Calculated properties

r2SCAN with the RPA's correction run on CaPd2Ag (I4/mmm), neutral Pd vacancy finished: energy of a vacancy of Pd with the RPA's correction = 1.04 eV
r2SCAN with the RPA's correction run on PdIn (Pm-3m, No. 221), neutral Pd monovacancy finished: energy of a vacancy of Pd with the RPA's correction = 1.15 eV